At the r2SCAN meta-GGA level, tetragonal Zr5CrSb2 (I4/mcm) shows an EFG tensor eigenvalue Vzz for Cr of -0.62 ×10²¹ V/m², a quadrupole asymmetry parameter for chromium of 0.00, a Cr quadrupolar coupling constant CQ (absolute value) of 2.24 MHz, a maximum chromium nuclear quadrupole resonance (NQR) frequency of 1.12 MHz, an EFG tensor eigenvalue Vzz for Sb of -12.7 ×10²¹ V/m² and a quadrupole asymmetry parameter for antimony of 0.97.
At the r2SCAN meta-GGA level, tetragonal ordered Hf1.5Ti0.5Cu (P4mm) shows an EFG tensor eigenvalue Vzz for Ti of 0.79 ×10²¹ V/m², a quadrupole asymmetry parameter for titanium of 0.00, a Ti quadrupolar coupling constant CQ (absolute value) of 4.74 MHz and a maximum titanium nuclear quadrupole resonance (NQR) frequency of 1.02 MHz.
At the r2SCAN meta-GGA level, tetragonal MnCuAl2 (P4/mmm) shows an EFG tensor eigenvalue Vzz for Mn of 4.43 ×10²¹ V/m², a quadrupole asymmetry parameter for manganese of 0.00, a Mn quadrupolar coupling constant CQ (absolute value) of 35.3 MHz, a maximum manganese nuclear quadrupole resonance (NQR) frequency of 10.6 MHz, an EFG tensor eigenvalue Vzz for Cu of 0.98 ×10²¹ V/m² and a quadrupole asymmetry parameter for copper of 0.00.
According to r²SCAN+rVV10, monoclinic Na3Ba2US6 (C2/m) has an EFG tensor eigenvalue Vzz for Ba of 6.97 ×10²¹ V/m², a quadrupole asymmetry parameter for barium of 0.44, a Ba quadrupolar coupling constant CQ (absolute value) of 39.8 MHz and a maximum barium nuclear quadrupole resonance (NQR) frequency of 20.5 MHz.
According to r²SCAN+rVV10, RbAgScCl6 (C2) has an EFG tensor eigenvalue Vzz for Rb of -2.14 ×10²¹ V/m², a quadrupole asymmetry parameter for rubidium of 0.19, a Rb quadrupolar coupling constant CQ (absolute value) of 6.91 MHz, a maximum rubidium nuclear quadrupole resonance (NQR) frequency of 3.47 MHz, an EFG tensor eigenvalue Vzz for Ag of -9.41 ×10²¹ V/m² and a quadrupole asymmetry parameter for silver of 0.12.
At the r²SCAN+rVV10 level, monoclinic C5H12ClNO2 (P2_1) shows an EFG tensor eigenvalue Vzz for N of 2.01 ×10²¹ V/m², a quadrupole asymmetry parameter for nitrogen of 0.08, a N quadrupolar coupling constant CQ (absolute value) of 0.994 MHz, a maximum nitrogen nuclear quadrupole resonance (NQR) frequency of 0.765 MHz, an EFG tensor eigenvalue Vzz for Cl of 4.06 ×10²¹ V/m² and a quadrupole asymmetry parameter for chlorine of 0.62.
According to r2SCAN meta-GGA, tetragonal Zr3Mn2Ga (P4/mmm) has an EFG tensor eigenvalue Vzz for Mn of -1.11 ×10²¹ V/m², a quadrupole asymmetry parameter for manganese of 0.00, a Mn quadrupolar coupling constant CQ (absolute value) of 8.85 MHz, a maximum manganese nuclear quadrupole resonance (NQR) frequency of 2.65 MHz, an EFG tensor eigenvalue Vzz for Ga of -7.40 ×10²¹ V/m² and a quadrupole asymmetry parameter for gallium of 0.00.
At the r²SCAN+U level, CoFeO(PO4) (Pnma) shows an EFG tensor eigenvalue Vzz for P of -1.15 ×10²¹ V/m² and a quadrupole asymmetry parameter for phosphorus of 0.28.
According to r²SCAN+rVV10, monoclinic Na3Sr2PaSe6 (C2/m) has an EFG tensor eigenvalue Vzz for Sr of 1.97 ×10²¹ V/m², a quadrupole asymmetry parameter for strontium of 0.19, a Sr quadrupolar coupling constant CQ (absolute value) of 14.6 MHz, a maximum strontium nuclear quadrupole resonance (NQR) frequency of 2.42 MHz, an EFG tensor eigenvalue Vzz for Pa of -3.77 ×10²¹ V/m² and a quadrupole asymmetry parameter for protactinium of 0.09.
According to r2SCAN meta-GGA, rhombohedral Li4Ti3S8 (R-3m) has an EFG tensor eigenvalue Vzz for Ti of 2.31 ×10²¹ V/m², a quadrupole asymmetry parameter for titanium of 0.26, a Ti quadrupolar coupling constant CQ (absolute value) of 13.8 MHz and a maximum titanium nuclear quadrupole resonance (NQR) frequency of 2.93 MHz.
At the r2SCAN meta-GGA level, YAl2Ge2 (P-3m1) shows an EFG tensor eigenvalue Vzz for Ge of -1.66 ×10²¹ V/m², a quadrupole asymmetry parameter for germanium of 0.00, a Ge quadrupolar coupling constant CQ (absolute value) of 7.86 MHz and a maximum germanium nuclear quadrupole resonance (NQR) frequency of 1.31 MHz.
At the r2SCAN meta-GGA level, trigonal K2FeS2F (P-3m1) shows an EFG tensor eigenvalue Vzz for Fe of 0.66 ×10²¹ V/m², a quadrupole asymmetry parameter for iron of 0.58, an EFG tensor eigenvalue Vzz for F of 0.087 ×10²¹ V/m² and a quadrupole asymmetry parameter for fluorine of 0.77.